Hf4N3 (R3m, #160) by r2SCAN meta-GGA -> formation energy -1.67 eV/atom
BiZr (Cmcm, #63) by vdW-DF3-opt2 -> formation energy -0.42 eV/atom